Simulation summary

formula	symmetry	case	method	remark	result
polar orthorhombic (Pca21) ZrO2 with Ge on 6.25% of the cation sites and Ti on 6.25% of the cation sites	-	stress-free, one quasi-random Zr28Ge2Ti2O64 cell	DFT (r2SCAN)	not checked against measurements; the polar phase is strongly distorted	unit-cell dimension a 5.343 Å; unit-cell dimension along the b axis 5.033 Å; c-axis lattice parameter 5.079 Å
monoclinic HfO<sub>2</sub>	P2<sub>1</sub>/c	(V<sub>O</sub>–Ca<sub>Hf</sub>) defect complex, charge +1, spin 1/2, on the O site with 3 Hf at a mean 2.08 Å, about C1 symmetry, nucleus: Hf with 7 O at 2.02 to 2.24 Å, 2.12 Å from the atom with the most spin	PBEsol on HSE06 geometries	this charge is never the stable one; the isotropic part lacks core polarization	¹⁷⁷Hf Fermi contact hyperfine interaction -13.7 MHz; ¹⁷⁷Hf anisotropic hyperfine parameter b (A∥ = a + 2b) -0.29 MHz
(101) surface of α-cristobalite SiO<sub>2</sub> with 4.9 Q³ silanols per nm²	-	reaction OH* + tBuOH → OtBu* + H2O (surface group's replacement), simulation box cross-sectional area: 1.63 nm2	HSE06-D3(BJ)//r2SCAN+rVV10 with a CCSD(T) cluster correction	not checked against measurements	ΔE‡ relative to the adsorbed reactants 1.70 eV; E(TS) − E(separated reactants) 0.76 eV; activation barrier for the reverse reaction, starting from the adsorbed products 1.56 eV
Re_5 cluster on the clean distorted cubic TaN(100) surface	-	lowest-energy isomer identified, without surface reaction	DFT (PBEsol)	the same calculation in r2SCAN+rVV10 missed its lab check; rests on an intact structure that is metastable against reacting with the surface; a soft, vacancy-free slab, unlike the real crystal	energy released per atom when isolated adatoms aggregate into the cluster (positive if exothermic) 1.78 eV; ΔE for detaching one adatom to infinite separation on the surface 2.88 eV; energy per atom relative to the bulk metal 2.02 eV; average binding energy per atom of the supported cluster, free-atom reference (positive = bound) 6.77 eV; energy required to break up into separate 3- and 2-atom clusters on the surface 3.73 eV
bare amorphous Al2O3	-	etch step *Al + *OH + HCl(g) → *Al-Cl + H2O(g) (HCl turning OH into H2O; once the site has reacted with 1 HCl), at a site with one Al that starts bonded to O at 1.78, O at 1.79, O at 1.86, O at 1.89 and O at 1.90 Å, 1.11 nm² cell	r2SCAN+rVV10	one patch of a glass that a learned potential made	r(Al–Cl) (newly formed bond, product) 2.38 Å
amorphous indium-gallium oxide (1:5 In:Ga)	-	In atom (bonded to 6 O; 3.77 Å from the defect) at an O vacancy holding one H (charge +1; as H on metal; the missing O was bonded to 1 In and 2 Ga; nearest metals Ga at 1.9 Å, Ga at 2.1 Å, In at 2.2 Å, Ga at 3.6 Å and Ga at 3.6 Å)	DFT (r2SCAN)	such values missed their lab check, which had only other elements; a learned potential made the glass	quadrupole coupling constant C_Q of ¹¹⁵In 340 MHz; electric field gradient asymmetry parameter 0.55
WC	P-6m2	Pd on C's site	PBEsol on r2SCAN geometries	not checked against measurements	solution energy of Pd relative to bulk Pd and diamond 7.93 eV
clean InP(001)-2×4 with mixed dimers	-	reaction InCl(g) → InCl* (adsorption of a growth species), simulation box cross-sectional area: 2.77 nm2	HSE06-D3(BJ)//r2SCAN+rVV10	not checked against measurements	energy of adsorption (negative = bound) -1.55 eV
zinc-blende GaP	F-43m	O on P's site next to a vacancy of Ga, charge 0, spin 1, about C3v symmetry, nucleus: Ga with 4 P at 2.36 to 2.39 Å, 2.36 Å from the atom with the most spin, mean of 6 alike	PBEsol on HSE06 geometries	-	integrated spin magnetization in the atom's Voronoi volume 0.022 electrons
gas-phase dissociation Se(NH2)(OtBu)⁺ → Se(OtBu) + NH2⁺	-	-	ωB97M-V//ωB97X-D3(BJ)	not checked against measurements	fragmentation energy at 0 K 5.85 eV
the aqueous oxidation of the Si-Si bond of SiF3-SiH2F (a cluster model of silicon) by HO2⁻	-	3 further explicit waters, etchant at 1 mol/L, multistep oxidation	DLPNO-CCSD(T)/CBS//B3LYP-D4 plus ωB97M-V/SMD solvation	this method missed its lab check	maximum Gibbs energy rise from the reactants or any minimum to a later transition state at 25 °C 52.6 kJ mol⁻¹; log10 of the per-bond transition state theory rate in s⁻¹ at 25 °C in 1 M etchant 3.6
amorphous phase of In-Ga-Zn-O with 1:3:2 cation stoichiometry	-	O atom (bonded to 2 Ga and 1 Zn at 1.85 to 2.00 Å), quenched structure 8, no defects	HSE06 on r2SCAN geometries	such values missed their lab check; a learned potential made the glass	oxygen-17 quadrupolar coupling C_Q 5.20 MHz
amorphous phase of In-Ga-Zn-O with 2:1:1 cation stoichiometry	-	O atom (neighbours Ga at 1.87 Å (which has 5 O), In at 2.08 Å (4 O), In at 2.21 Å (5 O); 1.61 Å from the defect) at an O vacancy (charge +2; the missing O was bonded to 2 In, 1 Ga and 1 Zn; nearest metals In at 2.1 Å, Ga at 2.4 Å, In at 2.7 Å, Zn at 2.7 Å and In at 3.5 Å)	r2SCAN with a full core hole	such values missed their lab check; a learned potential made the glass	O K-edge XANES onset shift (same atom, with defect minus without) -0.07 eV; centre-of-gravity shift of the O K-edge absorption spectrum with respect to the same atom in the defect-free cell -0.19 eV
thermal ALD of iridium from (ethylcyclopentadienyl)(1,3-cyclohexadiene)iridium(I) and HCOOH on Ir(211)	-	doses: 10 Pa for 2 s then 100 Pa for 10 s, with 5 s purges, chd: 1,3-cyclohexadiene	a mean-field microkinetic model on optB88-vdW//rev-vdW-DF2 (worse than guessing on published processes)	this model missed its lab check; every site acts as a step edge in the model; the precursor already loosens a ligand as it lands; the model has no sink for the precursor's carbon, so any that stays limits growth; unlimited, CVD-like growth from an endless supply of gas, with solid C favoured	net growth per cycle of iridium at a deposition temperature of 100 °C 6.2 atoms/nm²
W(C<sub>2</sub>H<sub>4</sub>)Br* dissociation into WBr* and C<sub>2</sub>H<sub>4</sub>* on W(110)	-	-	harmonic transition-state theory on rev-vdW-DF2	this method missed its lab check on barriers	log10 of the forward rate constant in s⁻¹ at 200 °C -3.7; log10 of the forward rate constant in s⁻¹ at 300 °C -0.9; log10 of the forward rate constant in s⁻¹ at 400 °C 1.1; log10 of the reverse rate constant in s⁻¹ at 300 °C, per site at unit coverages 2.1
orthorhombic IrSi	Pnma	vacancy-assisted osmium migration, Ir-substitutional, in a pair with V_Ir, axes chosen so that c > a > b	optB86b-vdW on r2SCAN geometries	not checked against measurements; an upper bound; activation energies built on it missed their lab check	energy barrier for migration parallel to [010] 2.82 eV; upper bound on the 3D migration barrier 2.88 eV; highest saddle-point energy for solute jumps, relative to the most stable solute–vacancy pair 2.82 eV
Al<sub>2</sub>O<sub>3</sub>/In<sub>0.5</sub>Ga<sub>0.5</sub>As(110) stack	-	As dangling bond (backed by two Ga and one In) with added F (charge -2; 0.7 Å into the amorphous Al2O3 from the interface; nearest its centre are As at 1.5 Å, F at 1.5 Å and Al at 1.5 Å) in a stack	PBEsol on HSE06 geometries	atoms' shifts narrowly missed their lab check; one small model of the interface; the alloy is an ordered stand-in; the passivant doesn't stay bonded at the defect; the defect has rebonded away from its first site	defect-induced initial-state As 3d core-level shift for one atom 1.5 Å from the defect center -0.90 eV; defect-induced initial-state Al 2p core-level shift for one atom 1.5 Å from the defect center -0.89 eV; defect-induced initial-state Ga 2p core-level shift for one atom 2.5 Å from the defect center -0.47 eV; defect-induced initial-state O 1s core-level shift for one atom 2.7 Å from the defect center -0.98 eV; initial-state ΔBE(O 1s) due to the defect (single atom, lower ΔBE of 2 site types 2.8 Å from defect center) -1.25 eV; defect-induced initial-state O 1s binding-energy shift for one atom 2.8 Å from the defect center (higher-valued of 2 site types at that distance) -0.47 eV
adsorbed C<sub>2</sub>H<sub>4</sub> on the Al/Cu-terminated (001) facet of the η2 phase of CuAl (lattice parameters a > c > b)	-	-	detailed balance with unit sticking on r2SCAN+rVV10//rev-vdW-DF2	the same calculation in rev-vdW-DF2 missed its lab check on binding energies	lg(k<sub>des</sub>/s⁻¹) at T = 200 °C 2.6; lg(k<sub>des</sub>/s⁻¹) at T = 300 °C 5.1; lg(k<sub>des</sub>/s⁻¹) at T = 400 °C 6.8
Si/Ti-terminated C54-TiSi<sub>2</sub>(131) (axes a < b < c) with adsorbed cyclo[CH(SiI)CHCHCHCH]	-	-	rev-vdW-DF2	-	shortest adsorbate-to-substrate I–Ti bond distance 2.83 Å; shortest Si(adsorbate)–Si(surface) bond length 2.42 Å; shortest adsorbate-to-substrate Si–Ti bond distance 2.50 Å; shortest adsorbate-to-substrate C–Ti bond distance 2.28 Å; shortest adsorbate-to-substrate C–Si bond distance 1.99 Å; r(I–Si) within the adsorbate 2.76 Å
B1 MgO	-	(Ti<sub>Mg</sub>–B<sub>Mg</sub>) defect complex, charge 0, spin 3/2, about C1 symmetry, nucleus: Mg with 6 O at 2.02 to 2.12 Å and 1 B at 2.53 Å, 4.26 Å from the atom with the most spin	r2SCAN on HSE06 geometries	a state with opposed spins is lower; the ground state is unsure	²⁵Mg quadrupolar coupling constant C<sub>Q</sub> -3.71 MHz; integrated spin magnetization in the atom's Voronoi volume 0.006 electrons
gaseous BMe2(NHtBu)	-	name: (tert-butylamino)dimethylborane	binary-encounter-Bethe (BEB) theory on G0W0 levels//ωB97X-D3(BJ)	not checked against measurements	E(σ<sub>max</sub>) for electron-impact ionization 72 eV
adsorbate-free hexagonal La<sub>2</sub>O<sub>3</sub>(0001)	-	surface O atom (bonded to 4 La; 0.9 Å below the adsorbate-free surface's top heavy atom; one of 3 alike) beside reacted hexafluorobutadiene (split into 3 × F (on La) and C4F3 (on La and O)), surface coverage 0.83 nm⁻²	r2SCAN ΔSCF on r2SCAN+rVV10 geometries	its lab check passed, but had no case like this; the substrate's O line converged slowly; other products may be lower; a little less sure, as it converged slowly	O 1s chemical shift referenced to the substrate's own O 1s line 0.08 eV; relaxation contribution to the O 1s chemical shift with respect to the substrate peak 0.19 eV
gas-phase dissociative electron attachment e⁻ + GeMe2(OMe)2 → GeMe(OMe)2⁻ + CH3	-	-	CCSD(T)//ωB97X-D3(BJ)	not checked against measurements	E<sub>th</sub> (thermochemical, 0 K) 1.49 eV
gaseous ScCp3	-	name: tris(cyclopentadienyl)scandium	G0W0@ωB97X-D3(BJ)//ωB97X-D3(BJ)	not checked against measurements	binding energy of the occupied level numbered 7 from the HOMO, degenerate sets counted once 13.1 eV; binding energy of the occupied level numbered 8 from the HOMO, degenerate sets counted once 13.5 eV; binding energy of the occupied level numbered 9 from the HOMO, degenerate sets counted once 13.6 eV; binding energy of the occupied level numbered 10 from the HOMO, degenerate sets counted once 17.0 eV; binding energy of the occupied level numbered 11 from the HOMO, degenerate sets counted once 17.5 eV; binding energy of the occupied level numbered 12 from the HOMO, degenerate sets counted once 17.5 eV